{"compound": "Ba2ZnIn7 intermetallic", "space_group": "No. 99", "method": "r2SCAN+rVV10", "width of the photon-energy interval showing hyperbolic behaviour [eV]": 0.02, "CIELAB chroma": 3, "lightness in CIE L*a*b* colour space": 82, "colour coordinate a*": -1, "b* color value (+ yellow, − blue)": -3, "minimum plasma energy over polarizations [eV]": 2.26}
{"compound": "GeS2Sc4", "space_group": "No. 63", "method": "r2SCAN+rVV10", "width of the photon-energy interval showing hyperbolic behaviour [eV]": 0.00, "CIELAB chroma": 2, "lightness in CIE L*a*b* colour space": 69, "colour coordinate a*": -1, "b* color value (+ yellow, − blue)": -1, "minimum plasma energy over polarizations [eV]": 2.01}
{"compound": "BaAgIn2Sn intermetallic", "space_group": "No. 107", "method": "DFT-r2SCAN", "width of the photon-energy interval showing hyperbolic behaviour [eV]": 0.41, "CIELAB chroma": 6, "lightness in CIE L*a*b* colour space": 81, "colour coordinate a*": 4, "b* color value (+ yellow, − blue)": -4, "minimum plasma energy over polarizations [eV]": 1.72}
{"compound": "Hf4CoGa intermetallic", "space_group": "No. 124", "method": "DFT-r2SCAN", "width of the photon-energy interval showing hyperbolic behaviour [eV]": 0.00, "CIELAB chroma": 5, "lightness in CIE L*a*b* colour space": 75.2, "colour coordinate a*": 2, "b* color value (+ yellow, − blue)": 5, "minimum plasma energy over polarizations [eV]": 2.52}
{"compound": "YCoSn intermetallic", "space_group": "No. 62", "method": "DFT-r2SCAN", "width of the photon-energy interval showing hyperbolic behaviour [eV]": 0.00, "CIELAB chroma": 0.0, "lightness in CIE L*a*b* colour space": 71.7, "colour coordinate a*": 0.00, "b* color value (+ yellow, − blue)": 0.0, "minimum plasma energy over polarizations [eV]": 1.48}
{"compound": "Mo3Pt2N (molybdenum platinum nitride)", "space_group": "No. 213", "method": "DFT-r2SCAN", "width of the photon-energy interval showing hyperbolic behaviour [eV]": 0.00, "CIELAB chroma": 2, "lightness in CIE L*a*b* colour space": 84.3, "colour coordinate a*": -2, "b* color value (+ yellow, − blue)": 1, "minimum plasma energy over polarizations [eV]": 1.22}
{"compound": "HfZrTi2P2", "space_group": "I4mm", "method": "DFT-r2SCAN", "width of the photon-energy interval showing hyperbolic behaviour [eV]": 0.00, "CIELAB chroma": 3, "lightness in CIE L*a*b* colour space": 77.3, "colour coordinate a*": 2, "b* color value (+ yellow, − blue)": 3, "minimum plasma energy over polarizations [eV]": 2.12}
{"compound": "HfNbN2 (hafnium niobium nitride)", "space_group": "No. 123", "method": "DFT-r2SCAN", "width of the photon-energy interval showing hyperbolic behaviour [eV]": 0.00, "CIELAB chroma": 10, "lightness in CIE L*a*b* colour space": 93, "colour coordinate a*": -1, "b* color value (+ yellow, − blue)": 10, "minimum plasma energy over polarizations [eV]": 8.73}
{"compound": "FeCo5Al4", "space_group": "R-3m", "method": "DFT-r2SCAN", "width of the photon-energy interval showing hyperbolic behaviour [eV]": 0.02, "CIELAB chroma": 5, "lightness in CIE L*a*b* colour space": 78.6, "colour coordinate a*": -5, "b* color value (+ yellow, − blue)": 0.0, "minimum plasma energy over polarizations [eV]": 0.34}
{"compound": "TaMnPd6 intermetallic", "space_group": "No. 123", "method": "DFT-r2SCAN", "width of the photon-energy interval showing hyperbolic behaviour [eV]": 0.00, "CIELAB chroma": 2, "lightness in CIE L*a*b* colour space": 84, "colour coordinate a*": -2, "b* color value (+ yellow, − blue)": 1, "minimum plasma energy over polarizations [eV]": 2.47}
{"compound": "Co3Al2Si", "space_group": "P4/mmm", "method": "DFT-r2SCAN", "width of the photon-energy interval showing hyperbolic behaviour [eV]": 0.00, "CIELAB chroma": 2, "lightness in CIE L*a*b* colour space": 70, "colour coordinate a*": -1, "b* color value (+ yellow, − blue)": 0.0, "minimum plasma energy over polarizations [eV]": 4.61}
{"compound": "Pd6Te (palladium telluride)", "space_group": "No. 166", "method": "DFT-r2SCAN", "width of the photon-energy interval showing hyperbolic behaviour [eV]": 0.00, "CIELAB chroma": 4.4, "lightness in CIE L*a*b* colour space": 81, "colour coordinate a*": 2, "b* color value (+ yellow, − blue)": 4, "minimum plasma energy over polarizations [eV]": 3.91}